When solid Ba(C5Me5)2(thf)2 (molecular crystal, space group C2/c, 4 formula units per primitive cell) is calculated with rev-vdW-DF2, the average Ba–O bond length is 2.777 Å, the average Ba–C bond length is 3.010 Å, the shortest intermolecular C···H distance is 2.51 Å, the intermolecular d_min(C···C) is 3.29 Å and the intermolecular d_min(H···H) is 2.21 Å.